Calculated properties

hexagonal GaN, complex formed by Zn incorporated on the Ga sublattice and Al incorporated on the Ga sublattice, charge 0, spin 1/2, about C1 symmetry, nucleus: Ga with 4 N at 1.95 Å, 5.04 Å from the atom with the most spin by DFT-HSE06 (remark: the isotropic part lacks core polarization) => smallest-magnitude principal value of the ⁶⁹Ga hyperfine tensor -10.8 MHz, ⁶⁹Ga A-tensor eigenvalue of intermediate magnitude -18.9 MHz, largest-magnitude principal value of the ⁶⁹Ga hyperfine tensor -19.0 MHz